Crystal, Symmetry, System, Theory, Result
cubic GePb, F-43m, "(110) surface plane, 9.1 Å slab", PBE, specific surface energy 0.5 J m-2
MgZn2S2Se, P3m1, "(11-20) surface, 3.9 Å film", PBEsol, avg. NN distance rNN 2.278 angstrom; vertical distance between the film's topmost and bottommost nuclei 2.402 angstrom; shortest nearest-neighbor distance 2.223 angstrom
trigonal Al6NiPt3, P3m1, -, PBEsol, a-axis length 4.157 angstrom; lattice constant c 10.23 angstrom
La5Pb3, P63/mcm, "Cd substituting for Pb, 16.7% Cd", r2SCAN, density of states N(E) averaged over approximately EF ± 0.4 eV 1.030 states/eV per atom